According to LDA, A7 elemental antimony has a G (polycrystalline average) of 33.0 GPa, an aggregate Young's modulus of 80.7 GPa, a ν (polycrystalline) of 0.223, a C11 of 111 GPa, a C12 of 27.0 GPa and a C13 of 30.0 GPa. Experimentally, Sb (R-3m) has a shear modulus of 20.6 GPa, a Young's modulus of 78 GPa (rhombohedral), a Poisson's ratio of 0.33 (293 K), a C11 of 101.3 GPa (single crystal, 295 K), a C12 of 34.5 GPa (single crystal, 295 K) and a C13 of 29.2 GPa (single crystal, 295 K).

According to PBE+D3, YAlO3 [Pnma] has a G (polycrystalline average) of 117 GPa, an aggregate Young's modulus of 294 GPa, a ν (polycrystalline) of 0.252, a C11 of 302 GPa, a C12 of 130 GPa and a C13 of 126 GPa.